DFT results

r²SCAN run on CaPt2Zn4 (space group P42/mnm, #136) finished: Zn NQCC (absolute value) = 18.6 MHz, highest NQR transition frequency for Zn = 5.52 MHz
r2SCAN+rVV10 run on C20H30Cl2O2P2Pt (space group P-1, #2) finished: E_form = -0.2 eV per atom
r²SCAN run on LaAg3Al2 (space group Cmcm, #63) finished: absorption cross section per particle volume (C_abs/V) for a small sphere immersed in water, 400 to 700 nm = 17 μm²/μm³, absorption cross section per particle volume (C_abs/V) for a small sphere immersed in water, 700 to 1350 nm = 5.5 μm²/μm³
r²SCAN run on SrRhGa3 (space group P63/mmc, #194) finished: reflection dip wavelength λ_dip = 520 nm, reflectivity at the dip = 44 %
r2SCAN+rVV10 shifted to the HSE06 gap run on OsBr2Cl2 (space group Cmmm) finished: n (E ∥ a, λ = 589 nm) = 2.93, nb(589 nm) = 2.57, c-axis refractive index at 589 nm = 2.85
r2SCAN+U+rVV10 run on KCuPuBr6 (space group C2/c) finished: mean Bader effective charge QB of K = 0.85 e, mean Bader effective charge QB of Cu = 0.69 e, mean Bader effective charge QB of Pu = 2.05 e, mean Bader effective charge QB of Br = -0.60 e
r²SCAN run on strontium pyroniobate (space group C2/m, #12) finished: elastic constant C44 = 35.9 GPa, elastic constant C55 = 35.4 GPa, elastic constant C66 = 22.4 GPa, elastic constant C15 = -12.7 GPa, elastic constant C25 = 15.8 GPa, elastic constant C35 = -0.8 GPa
r²SCAN run on Sc4InSiN2 (space group P-6m2, #187) finished: resistivity–mean free path product along the worst axis = 125 ×10⁻¹⁶ Ω m²